Calculated properties

rev-vdW-DF2 predicts that nitrogen outdiffusion at the silicon-terminated (111) surface of C54 TiSi<sub>2</sub> (axes a < b < c, the most weakly bound atom of an adsorbed layer of 4.4 N atoms/nm² (3 per cell), with the others left on the surface, from its most stable site 2.15 to 4.3 Å deep to that up to 2.15 Å deep) (remark: not checked against measurements; the clean surface is partly reconstructed; a lower route may have been missed; not the effective barrier, as the route passes a lower minimum that would trap the atom) has an energy of the saddle point relative to the starting site (without zero-point energy) of 0.56 eV.
BEEF-vdW on rescaled rev-vdW-DF2 geometries gives O out-diffusion at the Ir(111) surface (1.7 O atoms/nm², from its most stable site 2.15 to 4.3 Å deep to that up to 2.15 Å deep) (remark: not checked against measurements; magnetic, but relaxed without spin; the saddle leads to a state with a displaced host atom; not the effective barrier, as the route passes a lower minimum that would trap the atom) an energy of the saddle point relative to the starting site (without zero-point energy) of 1.89 eV.